Computed values

Compound, Space group, Case, Functional, Remark, Result
trigonal In₂GaPAs₂, #156, "point defect Sn_In (site 3 of 4), sublattice concentration 1/12", DFT (r2SCAN), -, calculated E_LUMO − E_HOMO 0.000 eV
MgZnBi, -, "point defect Pb_Bi in a sheet, sublattice concentration 1/8", DFT (LDA), -, calculated E_LUMO − E_HOMO 0.000 eV
cubic Sc₂Pd, #227, "point defect Hf_Sc (14-fold site), sublattice concentration 1/16", hybrid DFT (HSE06), -, calculated E_LUMO − E_HOMO 0.000 eV
rhombohedral La₂GeI₂, #166, "point defect Te_I, doped with 25% tellurium", rev-vdW-DF2, -, calculated E_LUMO − E_HOMO 0.000 eV
monoclinic In₆NPAs₄, #6, "point defect Cuᵢ[0], cell size N_atoms = 24", SOGGA11, -, calculated E_LUMO − E_HOMO 0.000 eV
orthorhombic GeSi₂, #69, "point defect V_Si[0] (site 3 of 3), cell size N_atoms = 60", GFN1-xTB (tight binding), -, calculated E_LUMO − E_HOMO 0.000 eV
hexagonal Ca₃NSb, #194, "point defect Sn_Sb, sublattice concentration 1/6", DD-RSH-CAM, -, calculated E_LUMO − E_HOMO 0.000 eV
monoclinic ScAl₄N₅, #8, "point defect C_N (site 4 of 5), sublattice concentration 1/15", hybrid DFT (HSE06), -, calculated E_LUMO − E_HOMO 2.157 eV; total spin moment per cell 1 μB; largest local spin magnetic moment μ_spin 0.506 μB
InAlBi2, I-42d, -, vdW-DF3-opt2, -, calculated E_LUMO − E_HOMO 0.045 eV
monoclinic NaBiHf₂O₆, #12, "point defect N_O (2-fold site), sublattice concentration 1/18", HISS, -, calculated E_LUMO − E_HOMO 2.789 eV; total spin moment per cell 1 μB; largest local spin magnetic moment μ_spin 0.718 μB
Ta2W2MoS10, -, "neutral Ta vacancy (site 1 of 2) in a sheet, 30-atom cell", DFT (r2SCAN), -, calculated E_LUMO − E_HOMO 0.000 eV
trigonal Cd₃Hg₃SeTe₅, #156, "point defect Hgᵢ[0], cell size N_atoms = 36", DFT-PBEsol, -, calculated E_LUMO − E_HOMO 0.000 eV
monoclinic Ta₂SnO₆, #15, "point defect Bi_Ta, sublattice concentration 1/8", r²SCAN+SOC, -, calculated E_LUMO − E_HOMO 0.589 eV
stibnite (Sb₂S₃), -, "point defect W_Sb (5-fold site), sublattice concentration 1/16", hybrid DFT (HSE06), -, calculated E_LUMO − E_HOMO 0.774 eV; total spin moment per cell 3 μB; largest local spin magnetic moment μ_spin 2.037 μB
wurtzite MgSe, -, "point defect Ge_Se, sublattice concentration 1/24", DSH, -, calculated E_LUMO − E_HOMO 1.734 eV; total spin moment per cell 2 μB; largest local spin magnetic moment μ_spin 0.603 μB
monoclinic Cs₂TlAs, #11, "point defect Hg_Tl, doped with 12.5% mercury", hybrid DFT (HSE06), "doubtful: a missing or small moment may come from starting with too little spin, or none", calculated E_LUMO − E_HOMO 0.000 eV; total spin moment per cell 0.000 μB; largest local spin magnetic moment μ_spin 0.000 μB
monoclinic MnI₂O₆, #4, "point defect N_O (site 6 of 6), doped with 8.33% nitrogen", hybrid DFT (HSE06), not the ground state, calculated E_LUMO − E_HOMO 1.745 eV; total spin moment per cell 9 μB; largest local spin magnetic moment μ_spin 4.554 μB
AgAlSSe, I212121, "Hg substituting for Al, 1 in 8", DD-RSH-CAM, "doubtful: a hybrid seldom loses a moment, so this one has probably kept a false state from its start", calculated E_LUMO − E_HOMO 0.000 eV; total spin moment per cell 0.000 μB; largest local spin magnetic moment μ_spin 0.135 μB
Dion–Jacobson CsBiNb₂O₇, -, "point defect N_O (site 4 of 4), sublattice concentration 1/28", hybrid DFT (HSE06), -, calculated E_LUMO − E_HOMO 1.922 eV; total spin moment per cell 1 μB; largest local spin magnetic moment μ_spin 0.673 μB
Sb4Te3, R-3m, "Ge substituting for Sb (6-fold site), 1 in 28", GAM, -, calculated E_LUMO − E_HOMO 0.000 eV
chalcopyrite CuInSe₂, #122, "point defect Sb_In, sublattice concentration 1/8", r²SCAN+D3(BJ), -, calculated E_LUMO − E_HOMO 0.085 eV
TlSe-type InGaTe₂, -, "point defect Ti_Ga, sublattice concentration 1/8", optB88-vdW, -, calculated E_LUMO − E_HOMO 0.000 eV
orthorhombic MgCd₂SSe₂, #44, "point defect Sb_Se, sublattice concentration 1/10", DFT (r2SCAN), -, calculated E_LUMO − E_HOMO 0.424 eV
rhombohedral InAlN₂, #160, "point defect As_N (next to 1 Al and 3 In), sublattice concentration 1/16", HSE03, -, calculated E_LUMO − E_HOMO 0.178 eV